{"compound": "U₂RhIn₈", "space_group": "P4/mmm, tetragonal", "method": "r2SCAN", "first-neighbor distance r(Rh–In) [angstrom]": 2.75, "In–In nearest-neighbor distance [angstrom]": 2.96, "first-neighbor distance r(U–In) [angstrom]": 3.25}
{"compound": "Li4SbS4", "space_group": "Cmcm", "method": "r2SCAN", "⟨q_Bader⟩(Li) [e]": 0.89, "⟨q_Bader⟩(Sb) [e]": 1.41, "⟨q_Bader⟩(S) [e]": -1.24}
{"compound": "NaHoCdCl₆", "space_group": "P3̄1c, trigonal", "method": "HSE06", "remark": "4f levels left out", "calculated Eg^dir [eV]": 5.76}
{"compound": "Sc5Cr2C7", "space_group": "Cmmm", "method": "r2SCAN", "average Bader volume per Sc atom [Å³]": 10.0, "average Bader volume per Cr atom [Å³]": 11.7, "average Bader volume per C atom [Å³]": 13.0}
{"compound": "Ba₂SiSe₅", "space_group": "Cm, monoclinic", "method": "r²SCAN+rVV10 shifted to the HSE06 gap", "n(589 nm) at 24° from the a axis": 2.51, "real part of the refractive index for E ∥ b at 589 nm": 2.60, "principal refractive index at 589 nm (axis inclined 65° to c)": 2.68}
{"compound": "C₁₅H₁₆N₂O₄", "space_group": "P1̄, triclinic", "method": "r²SCAN+rVV10", "hole effective mass along [100] [m₀]": 2.1, "hole mass 9° off the c-axis [m₀]": 37}
{"compound": "AcMnTeO₆", "space_group": "Cc, monoclinic", "method": "r²SCAN+U", "magnetization M [μB/atom]": 0.44}
{"compound": "LaZnBi₂", "space_group": "I4/mmm, tetragonal", "method": "r²SCAN+rVV10", "E_f [eV/atom]": -0.60}
{"compound": "ScMoO₄Br", "space_group": "C2/m, monoclinic", "method": "r2SCAN", "VB1–VB2 splitting [eV]": 0.44}
{"compound": "V₅Mn", "space_group": "Cmmm, orthorhombic", "method": "r2SCAN", "V 3d projected DOS at the Fermi level (states/eV per V atom)": 0.98, "Mn 3d projected DOS at the Fermi level (states/eV per Mn atom)": 0.44}
{"compound": "LiBiUS₄", "space_group": "Imma, orthorhombic", "method": "r²SCAN+rVV10", "average Bader volume per Li atom [Å³]": 4.2, "average Bader volume per Bi atom [Å³]": 21.6, "average Bader volume per U atom [Å³]": 19.7, "average Bader volume per S atom [Å³]": 33.6}
{"compound": "YRhB4", "space_group": "Pbam", "method": "r2SCAN", "yttrium 4d occupation number per atom": 2.0, "centre of gravity of the occupied Y 4d states with respect to the Fermi energy [eV]": -4.41, "rhodium 4d occupation number per atom": 8.0, "centre of gravity of the occupied Rh 4d states with respect to the Fermi energy [eV]": -3.89, "boron 2p occupation number per atom": 2.5, "centre of gravity of the occupied B 2p states with respect to the Fermi energy [eV]": -4.81}